Simulation summary

Ca2Ru3CoB4 (P-4m2), Pd substituting for Ru (site 3 of 3), 1 in 12; PBEsol; substitution energy: -0.45 eV
CaIrAl4Si2 (P4/mmm), Ta substituting for Ca, 1 in 4; PBEsol; substitution energy: 3.99 eV